Simulation summary

Task: estimate the r²SCAN result for CaTiSnO5 (space group C2/c).
Answer: enthalpy of formation -2.68 eV per atom

Task: estimate the HSEsol result for Al₂LuN₃ (space group Imm2, orthorhombic).
Answer: transverse elastic wave velocity in the polycrystal 3.381 km/s and Debye temperature (elastic) 491.9 K

Q: What does r2SCAN+D3(BJ) give for SnTiS₄ (space group P-3m1, trigonal) (+2.25% biaxial strain in the (0001) plane, other dimensions held)?
A: The strain energy per atom is 10.99 meV/atom and the direction-averaged in-plane stress σip (positive for tension) is 3.659 GPa.

Task: estimate the HSE result for LaGeS (space group P4/nmm, tetragonal).
Answer: mean atomic volume 24.1 Å^3/atom

Q: What does HSE give for double perovskite NbLa₂LiO₆ (+4.5% shear strain between [001] and [010])?
A: The mean nearest-neighbour distance is 2.075 angstrom, the minimum first-shell distance around Li is 2.145 angstrom and the maximum first-shell Li–neighbour separation r_max is 2.260 angstrom.

Task: estimate the SevenNet-l3i5 (machine-learned potential) result for D03 Mn3Ga (space group Fm-3m) (remark: not the ground state).
Answer: lowest zone-centre optic mode frequency (negative when imaginary) 87.06 cm⁻¹

Task: estimate the r²SCAN result for MoTa₂Nb (space group F-43m, cubic) (on the lattice of NbW2Mo).
Answer: bulk resistivity at room temperature 8.7 uOhm cm

Q: What does rVV10 give for NiO2 (space group P63mc) (remark: doubtful: it relaxed to a cell whose proportions differ from the given one's by over 8%; without LO-TO splitting)?
A: The highest Γ-point phonon frequency is 629 cm⁻¹.

Task: estimate the r²SCAN result for Mn (space group Fm-3m).
Answer: ω_max(Γ) of the simulation cell 269.3 cm⁻¹, ν (Hill average) 0.311, speed of sound (longitudinal, polycrystalline) 7.466 km/s, transverse elastic wave velocity in the polycrystal 3.910 km/s and Debye temperature (elastic) 595.4 K
Experimentally, Mn (A12, I-43m) has a Poisson's ratio of 0.236 and a longitudinal speed of sound of 5560 m/s. Experimentally, Mn (I-43m) has a Debye temperature of 410 K (calorimetric, low-temperature limit). Experimentally, Mn (complex cubic, I-43m) has a transverse speed of sound of 3332 m/s (polycrystal).

Q: What does PET-OMAD-S (machine-learned potential) give for Ag₂Y₃ (space group Cmmm, orthorhombic)?
A: The lowest zone-centre optic mode frequency (negative when imaginary) is 58.67 cm⁻¹.

Q: What does HSE06+BSE give for AlLuMgO₄ (space group Imma, orthorhombic) (-1% uniaxial strain along [010])?
A: The BSE refractive index at 589 nm is 1.903.

Q: What does vdW-DF-cx give for Cs₄HCl₂Br (space group P2/m, monoclinic)?
A: The mean atomic volume is 40.2 Å^3/atom.

Q: What does PET-MAD-S 1.6 (machine-learned potential) give for Al₂In₂N₃As (space group Cm, monoclinic) (remark: without LO-TO splitting)?
A: The highest Γ-point phonon frequency is 675 cm⁻¹.

Q: What does HISS give for Ir₂BaSb₂ (space group I4/mmm, tetragonal)?
A: The computed band gap Eg is 0.00 eV.

Task: estimate the GGA-PBEsol result for Rb2Na2SeTe (space group P4mm).
Answer: enthalpy of formation -1.03 eV per atom

Task: estimate the HSE result for CuIrRuW (space group Pmmm, orthorhombic).
Answer: mean atomic volume 13.7 Å^3/atom

Task: estimate the HSE result for Zn₃Cu₂Mg (space group P6/mmm, hexagonal).
Answer: enthalpy of formation -0.10 eV per atom

Q: What does GGA-PBEsol give for ZrAl₃ (space group P4/mmm, tetragonal)?
A: The density of states within about 0.2 eV of the Fermi energy is 0.692 states/eV per atom and the mean magnitude of the group velocity on the Fermi surface is 4.472 10⁵ m/s.

Q: What does TASK give for TeAsBr (space group P6₃mc, hexagonal)?
A: The hole effective mass mh* harmonically averaged over directions is 0.736 m_0.

Q: What does r2SCAN+SOC give for In₂Al₄P₃Bi₃ (space group P3m1, trigonal)?
A: The computed band gap Eg is 0.00 eV.

Task: estimate the GGA-PBEsol result for SrBaSbF (space group P4/nmm, tetragonal) (remark: doubtful).
Answer: average ε∞ 6.989 and direction-averaged n(0) 2.644

Task: estimate the r2SCAN+SOC result for TiCu4Al3 (space group P4/mmm).
Answer: computed band gap Eg 0.00 eV

Task: estimate the B3LYP result for ZrSi₂C₃ (space group Imm2, orthorhombic).
Answer: computed band gap Eg 1.72 eV

Q: What does r²SCAN give for Zn₃MgSe₄ (space group P-43m, cubic) (remark: without LO-TO splitting)?
A: The highest Γ-point phonon frequency is 301 cm⁻¹.

Q: What does GGA-PBEsol give for GaCuNiPd (space group I-4m2, tetragonal)?
A: The computed band gap Eg is 0.00 eV.

Task: estimate the LDA result for Ga₄Si (space group I4/m, tetragonal).
Answer: enthalpy of formation 0.19 eV per atom

Task: estimate the r²SCAN result for SnNiPd₂ (space group Fm-3m, cubic) (on the lattice of Pd2AgSn).
Answer: net magnetization 0.14 μB per atom

Q: What does r²SCAN give for normal spinel Al₂MgO₄ (-4.5% uniaxial strain along [111])?
A: The unit cell dimension a is 8.012 angstrom, the density ρ is 3.683 g/cm³, the mean nearest-neighbour distance is 1.892 angstrom, the minimum first-shell distance around Mg is 1.888 angstrom, the maximum first-shell Mg–neighbour separation r_max is 1.930 angstrom and the average lateral strain is 0.969 %.
Measurements on unstrained Al2MgO4 (spinel, Fd-3m) find a = 8.083 Å (powder, 294 K, quenched from 1273 K, X-ray diffraction) and a density of 3.57 g/cm³ (polycrystal, Raytran spinel).

Task: estimate the HISS result for SrMg₃ (space group Fm-3m, cubic).
Answer: density of states within about 0.2 eV of the Fermi energy 0.492 states/eV per atom and mean magnitude of the group velocity on the Fermi surface 7.156 10⁵ m/s

Task: estimate the r2SCAN+rVV10 result for SnHf₂S₂Se₄ (space group P3m1, trigonal) (+1.5% biaxial strain in the (0001) plane).
Answer: computed lowest direct bandgap 1.700 eV

Q: What does PET-MAD-S 1.6 (machine-learned potential) give for In4NAs3 (space group P3m1)?
A: The lowest zone-centre optic mode frequency (negative when imaginary) is 36.12 cm⁻¹.

Q: What does r²SCAN give for ZrHfO₄ (space group I4₁/a, tetragonal)?
A: The mean atomic volume is 11.2 Å^3/atom.